Computed values

Compound & Theory & Remark & d(Y–Cl) of the broken bond in the product [Å] & Mayer's bond order for the ruptured yttrium-chlorine bond in the reaction product & Newly formed Y–Si bond distance in the product [Å] & BO_Mayer(Y–Si) of the new bond in the product & Newly formed Si–Cl bond distance in the product [Å] & BO_Mayer(Si–Cl) of the new bond in the product \\
\hline
formation of Y(SiCl$_3$)Cl$_2$ from YCl$_3$ and SiCl$_2$ via gas-phase insertion & ωB97X-D3(BJ) & a species has a lower isomer; the bond is only partly broken in the product & 2.61 & 0.56 & 2.80 & 0.58 & 2.34 & 0.66 \\